optB86b-vdW+SOC predicts that Li₂Ti [P6/mmm] (using the TiAg₂ cell parameters) has a near-Fermi-level density of states (DOS, window half-width ≈ 0.2 eV) of 0.955 states/eV per atom. DFT-LDA predicts that CuAl5 [P4/mmm] (remark: doubtful) has a near-Fermi-level density of states (DOS, window half-width ≈ 0.2 eV) of 0.332 states/eV per atom. HISS predicts that NbTa₂TiC₄ [Pmm2] has a near-Fermi-level density of states (DOS, window half-width ≈ 0.2 eV) of 0.260 states/eV per atom. r2SCAN+D3(BJ)+SOC predicts that InPt₂Mg [Cmcm] has a near-Fermi-level density of states (DOS, window half-width ≈ 0.2 eV) of 0.245 states/eV per atom.